First-principles data

## tetragonal ZrSnTe in #129
r²SCAN results
spectral width of the hyperbolic region: 0.40 eV
CIE 1976 a,b chroma: 1
L*: 75
a*: 1
CIELAB yellow-blue coordinate b*: 0.0
minimum principal-axis plasma energy ħω_p,min: 0.81 eV

## MgTa2N3 in P63/mcm
r²SCAN results
spectral width of the hyperbolic region: 0.00 eV
CIE 1976 a,b chroma: 3
L*: 72
a*: 2
CIELAB yellow-blue coordinate b*: 2
solar absorptance αs (flat surface): 58 %

## beta-WB in Cmcm
r²SCAN results
spectral width of the hyperbolic region: 0.00 eV
CIE 1976 a,b chroma: 4
L*: 82
a*: 3
CIELAB yellow-blue coordinate b*: 2
minimum principal-axis plasma energy ħω_p,min: 6.65 eV

## orthorhombic Ca₃Ni₄Sn₄ in #71
r²SCAN results
spectral width of the hyperbolic region: 0.00 eV
CIE 1976 a,b chroma: 8
L*: 74
a*: 2
CIELAB yellow-blue coordinate b*: 7
minimum principal-axis plasma energy ħω_p,min: 2.40 eV

## trigonal Ag₃O in #162
r²SCAN results
spectral width of the hyperbolic region: 0.00 eV
CIE 1976 a,b chroma: 4
L*: 69
a*: 0.00
CIELAB yellow-blue coordinate b*: -4
minimum principal-axis plasma energy ħω_p,min: 1.60 eV

## tetragonal PtInGe in #129
r²SCAN results
spectral width of the hyperbolic region: 0.00 eV
CIE 1976 a,b chroma: 10
L*: 82.5
a*: 3
CIELAB yellow-blue coordinate b*: 9
minimum principal-axis plasma energy ħω_p,min: 5.53 eV

## Cr8Re in I4/mmm
r²SCAN results
spectral width of the hyperbolic region: 0.00 eV
CIE 1976 a,b chroma: 1
L*: 80
a*: 0.00
CIELAB yellow-blue coordinate b*: -1
minimum principal-axis plasma energy ħω_p,min: 1.48 eV

## rhombohedral Co₄GaGe₃ in #146
r²SCAN results
spectral width of the hyperbolic region: 0.00 eV
CIE 1976 a,b chroma: 8
L*: 77
a*: 1
CIELAB yellow-blue coordinate b*: 8
minimum principal-axis plasma energy ħω_p,min: 2.69 eV

## tetragonal Rb₂Mg₅Ga₃ in #139
r²SCAN results
spectral width of the hyperbolic region: 0.14 eV
CIE 1976 a,b chroma: 4
L*: 81
a*: -4
CIELAB yellow-blue coordinate b*: 0.0
minimum principal-axis plasma energy ħω_p,min: 1.50 eV

## hexagonal Pd₂Ge in #189
r²SCAN results
spectral width of the hyperbolic region: 0.00 eV
CIE 1976 a,b chroma: 5
L*: 80.7
a*: -5
CIELAB yellow-blue coordinate b*: 3
minimum principal-axis plasma energy ħω_p,min: 4.56 eV

## Ni4SiB in P21/m
r²SCAN results
spectral width of the hyperbolic region: 0.00 eV
CIE 1976 a,b chroma: 2
L*: 78
a*: 1
CIELAB yellow-blue coordinate b*: 1
minimum principal-axis plasma energy ħω_p,min: 2.75 eV

## monoclinic Zr₂Se₃ in #12
r²SCAN results
spectral width of the hyperbolic region: 0.00 eV
CIE 1976 a,b chroma: 8
L*: 55
a*: 8
CIELAB yellow-blue coordinate b*: -3
minimum principal-axis plasma energy ħω_p,min: 2.97 eV

## monoclinic Ti₂Te in #12
r²SCAN results
spectral width of the hyperbolic region: 0.00 eV
CIE 1976 a,b chroma: 3
L*: 72
a*: 2
CIELAB yellow-blue coordinate b*: 2
minimum principal-axis plasma energy ħω_p,min: 1.07 eV

## Sc2AlN in C2/c
r²SCAN results
spectral width of the hyperbolic region: 0.00 eV
CIE 1976 a,b chroma: 1
L*: 73
a*: 0.00
CIELAB yellow-blue coordinate b*: -1
minimum principal-axis plasma energy ħω_p,min: 1.19 eV

## Zr4InC3 in P63/mmc
r²SCAN results
spectral width of the hyperbolic region: 0.00 eV
CIE 1976 a,b chroma: 5
L*: 75
a*: 0.00
CIELAB yellow-blue coordinate b*: 5
minimum principal-axis plasma energy ħω_p,min: 1.64 eV

## hexagonal Dy₄Tl₅ in #193
r²SCAN results
spectral width of the hyperbolic region: 0.00 eV
CIE 1976 a,b chroma: 6
L*: 83
a*: -1
CIELAB yellow-blue coordinate b*: 6
minimum principal-axis plasma energy ħω_p,min: 2.43 eV

## CaPdBi2 in P4/nmm
r²SCAN results
spectral width of the hyperbolic region: 0.00 eV
CIE 1976 a,b chroma: 26
L*: 84
a*: -2
CIELAB yellow-blue coordinate b*: 26
minimum principal-axis plasma energy ħω_p,min: 2.24 eV

## tetragonal LaPt₂B₂C in #139
r²SCAN results
spectral width of the hyperbolic region: 0.00 eV
CIE 1976 a,b chroma: 5
L*: 71
a*: 0.00
CIELAB yellow-blue coordinate b*: 5
minimum principal-axis plasma energy ħω_p,min: 4.67 eV

## rhombohedral CuNi₃O₆ in #146
r²SCAN results
spectral width of the hyperbolic region: 0.00 eV
CIE 1976 a,b chroma: 5
L*: 75
a*: -4
CIELAB yellow-blue coordinate b*: 2
solar absorptance αs (flat surface): 53 %

## PdAuO2 in C2/m
r²SCAN results
spectral width of the hyperbolic region: 0.00 eV
CIE 1976 a,b chroma: 10
L*: 66
a*: 1
CIELAB yellow-blue coordinate b*: 10
solar absorptance αs (flat surface): 61 %

## trigonal HgSb₂ in #164
r2SCAN+rVV10 results
spectral width of the hyperbolic region: 0.00 eV
CIE 1976 a,b chroma: 2
L*: 90
a*: 0.00
CIELAB yellow-blue coordinate b*: 2
minimum principal-axis plasma energy ħω_p,min: 5.57 eV

## FeB in Cmcm
r²SCAN results
spectral width of the hyperbolic region: 0.00 eV
CIE 1976 a,b chroma: 2
L*: 74
a*: 2
CIELAB yellow-blue coordinate b*: 1
minimum principal-axis plasma energy ħω_p,min: 4.92 eV

## hexagonal Sc₃Al in #194
r²SCAN results
spectral width of the hyperbolic region: 0.00 eV
CIE 1976 a,b chroma: 7
L*: 76
a*: 5
CIELAB yellow-blue coordinate b*: 5
minimum principal-axis plasma energy ħω_p,min: 2.64 eV

## orthorhombic HfCrSi in #62
r²SCAN results
spectral width of the hyperbolic region: 0.00 eV
CIE 1976 a,b chroma: 0.0
L*: 75.3
a*: 0.00
CIELAB yellow-blue coordinate b*: 0.0
minimum principal-axis plasma energy ħω_p,min: 1.32 eV

## hexagonal Mg₂Pd₃In₃ in #193
r²SCAN results
spectral width of the hyperbolic region: 0.00 eV
CIE 1976 a,b chroma: 4
L*: 87
a*: 1
CIELAB yellow-blue coordinate b*: 4
minimum principal-axis plasma energy ħω_p,min: 4.62 eV

## orthorhombic HfTa₃C₄ in #65
r²SCAN results
spectral width of the hyperbolic region: 0.00 eV
CIE 1976 a,b chroma: 25
L*: 72
a*: 10
CIELAB yellow-blue coordinate b*: 23.2
minimum principal-axis plasma energy ħω_p,min: 6.56 eV

## Na12LiIn6 in R-3
r2SCAN+rVV10 results
spectral width of the hyperbolic region: 0.00 eV
CIE 1976 a,b chroma: 0.0
L*: 83
a*: 0.00
CIELAB yellow-blue coordinate b*: 0.0
minimum principal-axis plasma energy ħω_p,min: 2.14 eV

## FeSi-type MnSi
r²SCAN results
spectral width of the hyperbolic region: 0.00 eV
CIE 1976 a,b chroma: 3
L*: 75
a*: -3
CIELAB yellow-blue coordinate b*: 2
minimum principal-axis plasma energy ħω_p,min: 2.86 eV

## orthorhombic VAl in #65
r²SCAN results
spectral width of the hyperbolic region: 0.00 eV
CIE 1976 a,b chroma: 1
L*: 78
a*: -1
CIELAB yellow-blue coordinate b*: 1
minimum principal-axis plasma energy ħω_p,min: 2.50 eV

## tetragonal Pt₅Cu₂Sn in #123
r²SCAN results
spectral width of the hyperbolic region: 0.00 eV
CIE 1976 a,b chroma: 3
L*: 81
a*: 3
CIELAB yellow-blue coordinate b*: 1
minimum principal-axis plasma energy ħω_p,min: 4.65 eV

## DyFe4Si2 in Pnnm
r²SCAN results
spectral width of the hyperbolic region: 0.00 eV
CIE 1976 a,b chroma: 3
L*: 76.4
a*: 2
CIELAB yellow-blue coordinate b*: 2
minimum principal-axis plasma energy ħω_p,min: 2.71 eV

## tetragonal Ta₄GaSi in #97
r²SCAN results
spectral width of the hyperbolic region: 0.00 eV
CIE 1976 a,b chroma: 1
L*: 77
a*: 0.00
CIELAB yellow-blue coordinate b*: 1
minimum principal-axis plasma energy ħω_p,min: 2.68 eV